Calculated properties

Compound & Space group & System & Functional & Remark & D(E) averaged from about 0.2 eV below to about 0.2 eV above EF [states/eV per atom] \\
\hline
tetragonal Sc3Pd2Hg intermetallic & P4/mmm & in the Sc3Cu2Hg lattice & DFT (r2SCAN) & doubtful & 0.703 \\
cubic Ti6RhPd intermetallic & Pm-3 & in the V6RhPd lattice & DFT (PBEsol) & doubtful: the average over energy may be far from the value at the Fermi level itself, and can even change the other way & 1.196 \\